r²SCAN gives In3GaTe6 (space group R3) a calculated electronic band gap of 0.00 eV.
HISS+SOC gives YAuO$_{2}$ (space group No. 166) a calculated electronic band gap of 3.60 eV.